Within hybrid DFT (HSE06), a neutral Nb vacancy (site 2 of 4) in Nb15In (Pm-3m) (32-atom cell) is found to have a DOS near E_F (about ±0.4 eV) of 0.864 states/eV per atom.

Within rev-vdW-DF2, Re substituting for Ti in Heusler TiCo2Al (Fm-3m) (1 in 8) is found to have a DOS near E_F (about ±0.4 eV) of 0.562 states/eV per atom, a near-E_F spin polarization of 42.42 %, a total magnetic moment per cell of 11.14 μB and a largest local spin magnetic moment μ_spin of 0.849 μB.

Within hybrid DFT (HSE06), Sn3Ge4C (P3m1, no. 156) is found to have a DOS near E_F (about ±0.4 eV) of 0.097 states/eV per atom.

A neutral Au-on-Nb antisite in Nb2Pt9Au (P4/mmm) (24-atom cell) was studied in r²SCAN+SOC, where its DOS near E_F (about ±0.4 eV) equals 0.732 states/eV per atom.

Al_Zn in ZnRhMg (I4mm, no. 107) (1 in 9) was studied in hybrid DFT (HSE06), where its DOS near E_F (about ±0.4 eV) equals 0.221 states/eV per atom.

Mg_V in L12 Ir3V (1 in 8) was studied in hybrid DFT (HSE06), where its DOS near E_F (about ±0.4 eV) equals 0.372 states/eV per atom.

Within mBEEF, P_C (next to 6 Zr) in Zr3HfC4 (R-3m, no. 166) (1 in 16) is found to have a DOS near E_F (about ±0.4 eV) of 0.144 states/eV per atom.

A neutral Ga interstitial in YPd5Ga (P4/mmm) (28-atom cell) was studied in optB88-vdW, where its DOS near E_F (about ±0.4 eV) equals 0.232 states/eV per atom.

Pt_Ir in ZnIr2Fe (P4/mmm, no. 123) (1 in 16) was studied in DFT (r2SCAN), where its DOS near E_F (about ±0.4 eV) equals 0.636 states/eV per atom, its total magnetic moment per cell equals 0.001 μB and its largest local spin magnetic moment μ_spin equals 3.027 μB.

La_Sr (next to 6 As and 6 Cu) in Fe2Cu2Sr3As4 (P-3m1, no. 164) (1 in 9) was studied in DFT (r2SCAN), where its DOS near E_F (about ±0.4 eV) equals 0.384 states/eV per atom, its near-E_F spin polarization equals -26.94 %, its total magnetic moment per cell equals 20.95 μB and its largest local spin magnetic moment μ_spin equals 3.276 μB.

Within HSE12, Mo substituting for Ni in δ-Al3Ni2 (P-3m1) (1 in 12) is found to have a DOS near E_F (about ±0.4 eV) of 0.240 states/eV per atom.

Within DFT (r2SCAN), a neutral Sr vacancy in cubic perovskite SrFeO3 (Pm-3m) (35-atom cell) is found to have a DOS near E_F (about ±0.4 eV) of 0.221 states/eV per atom, a near-E_F spin polarization of -11.10 %, a total magnetic moment per cell of 26.31 μB and a largest local spin magnetic moment μ_spin of 3.264 μB.